According to PBEsol with the coupling to phonons, LaPb<sub>2</sub> (Cmmm, orthorhombic) has a γ of 5.56 mJ/(mol K²). According to r2SCAN+rVV10, K<sub>2</sub>PtP<sub>2</sub> (Cmcm, orthorhombic) has a heat of formation of -0.39 eV atom⁻¹. At the r2SCAN+rVV10 level, ScRhBi (F-43m, cubic) shows a net spin moment of 0.00 μB/atom. According to r2SCAN meta-GGA, BaInSn (P3m1) has an average volume per atom of 35.6 Å³ per atom. At the r2SCAN meta-GGA level, LaB<sub>3</sub>C<sub>3</sub> (Amm2, orthorhombic) shows a mass per unit volume of 4.16 g/cm^3, a cohesion energy of 6.70 eV atom⁻¹ and a density of states at the Fermi level of 0.299 per eV per atom. At the r2SCAN+rVV10 level, Cs3Au3Sb2 (R-3m) shows a mass per unit volume of 7.13 g/cm^3, an energy relative to competing phases of -38 meV/atom and a cohesion energy of 2.97 eV atom⁻¹. At the rev-vdW-DF2 level, ThTe<sub>4</sub> (I4/mmm, tetragonal) shows a net spin moment of 0.00 μB/atom. According to r2SCAN meta-GGA, LiAs<sub>2</sub>PO<sub>7</sub> (P2<sub>1</sub>, monoclinic) has a mass per unit volume of 3.29 g/cm^3 and a cohesion energy of 4.54 eV atom⁻¹.